First-principles data

Task: estimate the PBEsol+DMFT result for the (001) surface of TaV5W6 (space group Immm) (6.5 Å film).
Answer: largest persistent d-electron local moment in the paramagnet 0.410 μ_B, largest instantaneous d-shell magnetic moment 1.928 μ_B and effective mass enhancement 1.213

Q: What does PBEsol+DMFT give for YCo2Zn (space group R3m, #160)?
A: The largest persistent d-electron local moment in the paramagnet is 0.581 μ_B and the largest instantaneous d-shell magnetic moment is 1.495 μ_B.